Simulation summary

gallium phosphide (space group F-43m, #216), vacancy-type Frank partial dislocation, b = 1/3⟨111⟩, line direction ⟨110⟩, stacking fault on (111), lowest-energy core structure found, dislocation dipole array with core separation 17 Å by HSE06 on r²SCAN geometries (remark: not checked against measurements; a split core, whose energy depends on the cell) → average line energy of the Ga- and P-terminated dislocation cores, sum of core, elastic strain and fault terms 1.023 eV/Å
silicon carbide (space group F-43m, #216), Shockley partial of 30° character, Burgers vector 1/6⟨112⟩, line along ⟨110⟩, glide plane (111), core structure: glide set, with its core atoms paired along the line, dipole array with cores 15 Å apart by HSE06 on r²SCAN geometries (remark: not checked against measurements) → average line energy of the C- and Si-terminated dislocation cores, sum of core, elastic strain and fault terms 0.946 eV/Å
CdTe (space group F-43m), Lomer edge dislocation, Burgers vector 1/2⟨110⟩, line along ⟨110⟩, glide plane (001), lowest core structure found, dipole array with cores 23 Å apart by HSE06 on r²SCAN geometries (remark: not checked against measurements; the cell has little or no gap, so it may not be converged; the crystal between the cell's cores is strongly sheared) → average dislocation energy per unit length for the cadmium and tellurium cores, core and elastic terms included 0.698 eV/Å
ZnS (space group F-43m), Lomer edge dislocation, Burgers vector 1/2⟨110⟩, line along ⟨110⟩, glide plane (001), lowest core structure found, dipole array with cores 19 Å apart by dielectric-dependent r²SCAN hybrid on r²SCAN geometries (remark: not checked against measurements; the crystal between the cell's cores is strongly sheared) → average dislocation energy per unit length for the sulfur and zinc cores, core and elastic terms included 1.207 eV/Å
aluminum (space group Fm-3m, #225), sessile Lomer edge dislocation, Burgers vector 1/2⟨110⟩, line along ⟨110⟩, glide plane (001), core structure: compact, dipole array with cores 42 Å apart by r²SCAN on PBEsol geometries (remark: not checked against measurements) → line energy of the dislocation, sum of core energy and elastic strain energy 0.897 eV/Å
silicon (space group Fd-3m, #227), 60° perfect dislocation, Burgers vector 1/2⟨110⟩, line along ⟨110⟩, glide plane (111), core structure: glide set, with a 5/7 ring and its core atoms paired along the line, dipole array with cores 18 Å apart by HSE06 on r²SCAN geometries (remark: not checked against measurements) → line energy of the dislocation, sum of core energy and elastic strain energy 1.093 eV/Å
indium nitride (space group P6_3mc, #186), TED, Burgers vector 1/3⟨11-20⟩, line along [0001], glide plane (1-100), core structure: 5/7 ring, dipole array with cores 19 Å apart by HSE06 on r²SCAN geometries (remark: not checked against measurements; the cell has little or no gap, so it may not be converged; an electronic state is unsure) → line energy of the dislocation, sum of core energy and elastic strain energy 1.665 eV/Å
ZnSe (space group F-43m), Frank partial of interstitial type, Burgers vector 1/3⟨111⟩, line along ⟨110⟩, fault plane (111), lowest core structure found, dipole array with cores 20 Å apart by dielectric-dependent r²SCAN hybrid on r²SCAN geometries (remark: not checked against measurements) → average line energy of the Se- and Zn-terminated dislocation cores, sum of core, elastic strain and fault terms 0.948 eV/Å
boron nitride (space group F-43m, #216), non-dissociated screw dislocation, dislocation with b = 1/2⟨110⟩ lying along ⟨110⟩, lowest-lying core structure located, periodic dipole model, 13 Å between cores by HSE06 on r²SCAN geometries (remark: not checked against measurements) → line energy of the dislocation, sum of core energy and elastic strain energy 2.691 eV/Å
AlN (space group P63mc), threading edge (a-type) dislocation, Burgers vector 1/3⟨11-20⟩, line along [0001], glide plane (1-100), core structure: open 10 ring, dipole array with cores 18 Å apart by dielectric-dependent r²SCAN hybrid on r²SCAN geometries (remark: not checked against measurements) → line energy of the dislocation, sum of core energy and elastic strain energy 2.933 eV/Å
zinc telluride (space group F-43m, #216), 60° perfect dislocation, Burgers vector 1/2⟨110⟩, line along ⟨110⟩, glide plane (111), core structure: glide set, with a 5/7 ring and a single period, dipole array with cores 21 Å apart by dielectric-dependent r²SCAN hybrid on r²SCAN geometries (remark: not checked against measurements; the cell has little or no gap, so it may not be converged) → average dislocation energy per unit length for the tellurium and zinc cores, core and elastic terms included 0.798 eV/Å
iridium (space group Fm-3m, #225), 1/2⟨110⟩ dislocation of edge character, slip vector 1/2⟨110⟩ on (111), line sense along ⟨112⟩, dipole configuration with 24 Å between the two cores by PBEsol (remark: not checked against measurements) → line energy of the dislocation, sum of core energy and elastic strain energy 2.194 eV/Å, elastic energy prefactor Kb²/(4π) of the dislocation line 1.166 eV/Å, dislocation formation volume per unit length 3.6 Å³/Å
germanium (space group Fd-3m, #227), non-dissociated screw dislocation, dislocation with b = 1/2⟨110⟩ lying along ⟨110⟩, lowest-lying core structure located, periodic dipole model, 20 Å between cores by HSE06 on r²SCAN geometries (remark: not checked against measurements; the cell has little or no gap, so it may not be converged; a split core, whose energy depends on the cell; the lowest core is split in two, so its energy depends on the cell) → line energy of the dislocation, sum of core energy and elastic strain energy 0.740 eV/Å